compound & symmetry & system & theory & remark & transverse ordinary magnetoresistance Δρ/ρ$_0$ (three-axis mean, B × mean free path = 100 T·nm) [%] & transverse ordinary magnetoresistance Δρ/ρ$_0$ (three-axis mean, B × mean free path = 1000 T·nm) [%] & longitudinal orbital MR (three-axis average, field × mean free path = 100 T nm) [%] & longitudinal orbital MR (three-axis average, field × mean free path = 1000 T nm) [%] \\
\hline
hexagonal Zr$_5$ZnSn$_3$ & P6$_3$/mcm & r²SCAN geometry & PBEsol + Boltzmann transport with a constant mean free path & not checked against measurements & 3.1 & 71 & 1.8 & 31 \\